r2SCAN meta-GGA predicts that rhombohedral Ag2Zn(CO3)2 (R-3, no. 148) (absolute temperature 300 K) has a κL along a of 1.4 W/m·K, a b-direction phonon thermal conductivity kph of 1.4 W/m·K and a c-axis lattice thermal conductivity of 0.96 W/m·K.
r2SCAN meta-GGA predicts that monoclinic NaSr4Sb3O12 (P2_1/c, no. 14) (absolute temperature 300 K) has a κL along a of 2.3 W/m·K, a b-direction phonon thermal conductivity kph of 2.3 W/m·K and a c-axis lattice thermal conductivity of 2.3 W/m·K.
r2SCAN+rVV10 predicts that RbFeSe2 (C2/c) (at 300 K) has a κL along a of 0.98 W/m·K, a b-direction phonon thermal conductivity kph of 0.56 W/m·K and a c-axis lattice thermal conductivity of 2.5 W/m·K.
r2SCAN+rVV10 gives BiAuO2 (P21/m) (at 600 K) a lattice thermal conductivity of 2.4 W/m·K, a lattice thermal conductivity κ_pure of isotopically pure material of 2.4 W/m·K, a lattice thermal conductivity at a crystallite size of 100 nm of 1.9 W/m·K, a phononic thermal diffusivity of 1.1 mm²/s, a CV of 2.32 MJ/(m³ K) and an anharmonic linewidth/frequency (heat-capacity-weighted, %) of 6.4.
r2SCAN+rVV10 gives NaErCl4 (P2/c) (at 300 K) a κL along a of 0.85 W/m·K, a b-direction phonon thermal conductivity kph of 0.90 W/m·K and a c-axis lattice thermal conductivity of 1.2 W/m·K.
r2SCAN meta-GGA gives rhombohedral CaSnN2 (R-3m, no. 166) (absolute temperature 300 K) a lattice thermal conductivity of 16 W/m·K, a lattice thermal conductivity κ_pure of isotopically pure material of 17 W/m·K, a lattice thermal conductivity at a crystallite size of 100 nm of 11 W/m·K, a phononic thermal diffusivity of 6.5 mm²/s, a CV of 2.53 MJ/(m³ K) and an anharmonic linewidth/frequency (heat-capacity-weighted, %) of 1.7.
r2SCAN meta-GGA gives monoclinic CuTaO3 (C2/m, no. 12) (absolute temperature 300 K) a lattice thermal conductivity of 3.2 W/m·K, a lattice thermal conductivity κ_pure of isotopically pure material of 3.2 W/m·K, a lattice thermal conductivity at a crystallite size of 100 nm of 2.1 W/m·K, a phononic thermal diffusivity of 1.3 mm²/s, a CV of 2.34 MJ/(m³ K) and an anharmonic linewidth/frequency (heat-capacity-weighted, %) of 2.9.
r2SCAN meta-GGA predicts that monoclinic Be2Sn2As3P (C2, no. 5) (absolute temperature 300 K) has a κL along a of 24 W/m·K, a b-direction phonon thermal conductivity kph of 25 W/m·K and a c-axis lattice thermal conductivity of 25 W/m·K.